* Na2InGaS4 (space group I-4): GGA-PBEsol density 3.063 g/cm³, mean distance to the nearest neighbour 2.423 Å, lattice constant a 6.406 Å, lattice constant c 9.479 Å, mean distance from Na to its 4 nearest neighbours 2.771 Å
* NbPt3S8 (space group P-3m1): rVV10 density 6.469 g/cm³, mean distance to the nearest neighbour 2.447 Å, lattice constant a 7.190 Å, lattice constant c 5.359 Å, mean distance from Pt to its 6 nearest neighbours 2.445 Å, mean distance from Nb to its 6 nearest neighbours 2.509 Å